Simulation summary

CdSbP (110) surface in I2_12_12_1, #24 / r²SCAN+rVV10 / ionisation energy I at the semilocal level 4.15 eV / depth of the conduction band minimum below the vacuum level in semilocal DFT 3.93 eV
TiGeO4 (100) surface in Cmmm, #65 / r²SCAN / ionisation energy I at the semilocal level 7.77 eV / depth of the conduction band minimum below the vacuum level in semilocal DFT 6.06 eV
BiTaO4 in Pnna, (010) surface / r²SCAN / ionisation energy I at the semilocal level 5.24 eV / depth of the conduction band minimum below the vacuum level in semilocal DFT 1.70 eV
BiScO4 in Cmmm, (010) surface, against: Si / r²SCAN+rVV10 / ionisation energy I at the semilocal level 7.77 eV / depth of the conduction band minimum below the vacuum level in semilocal DFT 7.02 eV
Cu2CdSnTe3S in Cm, (110) surface / r²SCAN+rVV10 / ionisation energy I at the semilocal level 4.82 eV / depth of the conduction band minimum below the vacuum level in semilocal DFT 4.49 eV
LaSi3N5 (001) surface in P2_12_12_1, #19 / r²SCAN / ionisation energy I at the semilocal level 5.22 eV / depth of the conduction band minimum below the vacuum level in semilocal DFT 1.52 eV
thortveitite-type Sc2Ge2O7 (110) surface, atoms: as cut / r²SCAN / ionisation energy I at the semilocal level 7.75 eV / depth of the conduction band minimum below the vacuum level in semilocal DFT 2.68 eV
Cd4ZnTe5 in I-4, (312) surface / r²SCAN+rVV10 / ionisation energy I at the semilocal level 5.50 eV / depth of the conduction band minimum below the vacuum level in semilocal DFT 4.22 eV
PtGeSe in Pca21, (100) surface, atoms: as cut / r²SCAN+rVV10 / ionisation energy I at the semilocal level 5.68 eV / depth of the conduction band minimum below the vacuum level in semilocal DFT 4.87 eV
tin oxide Sn2O3 in P2_1/c, #14, (100) surface / r²SCAN+rVV10 / ionisation energy I at the semilocal level 5.48 eV / depth of the conduction band minimum below the vacuum level in semilocal DFT 3.49 eV
ordered Mg0.75Zn0.25Te (110) surface in P-43m, #215, atoms: as cut, against: ZnTe / r²SCAN+rVV10 (remark: from the mean of two faces 0.4 eV apart) / ionisation energy I at the semilocal level 5.23 eV / depth of the conduction band minimum below the vacuum level in semilocal DFT 2.83 eV
ordered In0.5GaAl0.5O3 (120) surface in Pna2_1, #33 / r²SCAN (remark: a learned potential puts a cut that couldn't be used 0.32 J/m² lower) / ionisation energy I at the semilocal level 7.78 eV / depth of the conduction band minimum below the vacuum level in semilocal DFT 4.64 eV
calcium tin telluride CaSn4Te5 in I4/mmm, #139, (001) surface, against: InP / r²SCAN+rVV10 (remark: about 0.5 eV more on a face of like energy) / ionisation energy I at the semilocal level 3.97 eV / depth of the conduction band minimum below the vacuum level in semilocal DFT 3.57 eV
chalcopyrite AgInS2 (110) surface, atoms: as cut / r²SCAN+rVV10 / ionisation energy I at the semilocal level 5.29 eV / depth of the conduction band minimum below the vacuum level in semilocal DFT 4.42 eV
calcium molybdenum oxide Ca3MoO6 in P2_1/c, #14, (001) surface, against: water / r²SCAN+rVV10 (remark: from the mean of two faces 0.9 eV apart; about 0.9 eV more on a face of like energy) / ionisation energy I at the semilocal level 5.77 eV / depth of the conduction band minimum below the vacuum level in semilocal DFT 2.99 eV
Dy2Te4SO14 (100) surface in P-1, #2 / r²SCAN+rVV10 (remark: 4f levels left out) / ionisation energy I at the semilocal level 7.99 eV / depth of the conduction band minimum below the vacuum level in semilocal DFT 3.99 eV
zirconium tin oxide ZrSnO3 in Pbam, #55, (001) surface, against: GaAs / r²SCAN / ionisation energy I at the semilocal level 4.81 eV / depth of the conduction band minimum below the vacuum level in semilocal DFT 2.18 eV
Li2Si3O7 in Pbcm, (001) surface, atoms: as cut / r²SCAN+rVV10 / ionisation energy I at the semilocal level 6.34 eV / depth of the conduction band minimum below the vacuum level in semilocal DFT 0.41 eV
CaSnF6 in Fm-3m, (100) surface / r²SCAN+rVV10 / ionisation energy I at the semilocal level 10.47 eV / depth of the conduction band minimum below the vacuum level in semilocal DFT 3.83 eV
bismuth sulfide BiS2 in C2/m, #12, (010) surface / r²SCAN+rVV10 / ionisation energy I at the semilocal level 5.35 eV / depth of the conduction band minimum below the vacuum level in semilocal DFT 4.08 eV
SrGeSe2 (100) surface in P2_1/c, #14 / r²SCAN+rVV10 / ionisation energy I at the semilocal level 6.39 eV / depth of the conduction band minimum below the vacuum level in semilocal DFT 4.54 eV
Rb4TlSbCl12 (101) surface in P4/mmm, #123 / r²SCAN+rVV10 / ionisation energy I at the semilocal level 6.54 eV / depth of the conduction band minimum below the vacuum level in semilocal DFT 5.44 eV
InSiTe3 (0001) surface in R-3, #148 / r²SCAN+rVV10 / ionisation energy I at the semilocal level 5.32 eV / depth of the conduction band minimum below the vacuum level in semilocal DFT 4.46 eV
corundum-type In2O3 (11-20) surface in R-3c, #167 / r²SCAN+rVV10 / ionisation energy I at the semilocal level 7.86 eV / depth of the conduction band minimum below the vacuum level in semilocal DFT 6.04 eV [observed: In2O3 (Ia-3): ionisation energy 8.15 eV, electron affinity 4.5 eV]